Simulation summary

amorphous InGaZnO4 of low density (5.53 g/cm³), O atom (neighbours Ga at 1.92 Å (which has 4 O), Zn at 1.97 Å (4 O), Zn at 2.04 Å (3 O), In at 2.17 Å (5 O); 3.02 Å from the defect) at an O vacancy with one H 2.6 Å away (charge 0; as H on metal; the missing O was bonded to 1 Ga and 3 Zn; the metals nearest to the vacant site are Ga at 2.0 Å, Zn at 2.3 Å, Zn at 2.6 Å, Zn at 2.8 Å and Zn at 3.3 Å) | HSE06 on r2SCAN geometries (remark: a learned potential made the glass; the structure isn't a minimum in HSE06; it may ionize in a larger cell; this form is never the stable one in HSE06) | net s spin on the atom (in its PAW sphere) 0.011 electrons | net p spin on the atom (in its PAW sphere) 0.037 electrons